{"formula": "ordered Sn0.25Si0.25Ge0.5", "sg": "Pm, monoclinic", "case": "substitutional Sb on the Ge site (Sb_Ge) (site 2 of 6), 1/12 substitution", "xc": "PBE", "lattice constant a [Å]": 7.282, "lattice constant b [Å]": 4.212, "lattice constant c [Å]": 10.34, "mean distance from the doped site to its 4 nearest neighbours [Å]": 2.762, "change in volume per atom [%]": 2.673}